DFT results

Within PBEsol, a (001) slab of NbO₄V in P2/c (thickness t = 7.5 Å) is found to have a surface formation energy of 1.34 J/m².
Within MACE-MPA-0 (machine-learned potential), a (110) slab of MoPtRh in I4mm (thickness t = 3.9 Å) is found to have a surface formation energy of 2.39 J/m².
Within MACE-MPA-0 (machine-learned potential), the (110) surface of Hf3P in I-4 (15.0 Å film) is found to have a surface formation energy of 1.75 J/m².
Within PBEsol, a (100) slab of CoGe₂IrLa in I4̄m2 (thickness t = 4.1 Å) is found to have a surface formation energy of 1.48 J/m².
A (010) slab of MgSe₂Zn in Pna2₁ (thickness t = 8.2 Å) was studied in PBEsol, where its surface formation energy equals 0.40 J/m².
The (10-10) surface of Sr2CaAg3 in P-3m1 (9.3 Å film) was studied in r2SCAN, where its surface formation energy equals 0.63 J/m².
A (100) slab of AgW in Cmme (thickness t = 9.4 Å) was studied in MACE-MPA-0 (machine-learned potential), where its surface formation energy equals 1.83 J/m².
A (112̄0) slab of AlCoLa₂O₆ in R3̄ (thickness t = 8.0 Å) was studied in r2SCAN, where its surface formation energy equals 1.55 J/m².
Within PBEsol, the (11-20) surface of MgYNi2Ga2 in P-3m1 (4.2 Å film) is found to have a surface formation energy of 1.40 J/m².
A (100) slab of PtTi₅Zn₂ in I4/mmm (thickness t = 9.5 Å) was studied in MACE-MPA-0 (machine-learned potential), where its surface formation energy equals 1.61 J/m².
Within MACE-MPA-0 (machine-learned potential), a (100) slab of Pt₂SiY in Pnma (thickness t = 10.9 Å) is found to have a surface formation energy of 1.61 J/m².
A (100) slab of In₅Pt in P2₁/m (thickness t = 4.2 Å) was studied in PET-OMat-S (machine-learned potential), where its surface formation energy equals 0.47 J/m².